Calculated properties

Sr2MgAu4In3 [P-4m2] by DFT-r2SCAN → occupation n_5d per Au atom 9.7, occupied Au 5d band center relative to the Fermi level -4.82 eV, occupation n_5s per In atom 1.5, occupied In 5s band center relative to the Fermi level -5.62 eV, occupation n_5p per In atom 2.7, occupied In 5p band center relative to the Fermi level -2.65 eV